Simulation summary

trigonal BaSb2O6(10-12) with a trigonal CaSb2O6(10-12) overlayer by r²SCAN+rVV10 => work of separation per unit area 2.56 J m-2, smallest cross-interface atomic separation 1.99 Å, interfacial dipole 0.294 eV
orthorhombic TiGe2(001) with an orthorhombic SrSn(010) overlayer, lattice match 3 by r²SCAN+rVV10 => work of separation per unit area 1.35 J m-2, smallest cross-interface atomic separation 2.90 Å
tetragonal Ga2AsP(100) [zincblende (110)] with an orthorhombic BaPd(010) overlayer, lattice match 2 by r²SCAN+rVV10 (remark: this method failed a lab check: work of separation) => work of separation per unit area 0.998 J m-2
P63/mmc AuSn(10-11) on C2/m Nb6C5(110) by r²SCAN+rVV10 => work of separation per unit area 2.50 J m-2, smallest cross-interface atomic separation 2.31 Å, contact potential difference Φ(AuSn) − Φ(Nb6C5) 1.23 eV